First-principles data

| crystal | symmetry | system | method | mean density of states in a window of roughly ±0.4 eV centred on EF [states/eV per atom] | largest atomic spin magnetic moment [Bohr magnetons] |
|---|---|---|---|---|---|
| hexagonal MnMoP2 | P-6m2 | at 3 GPa | DFT-LDA | 0.570 | 1.258 |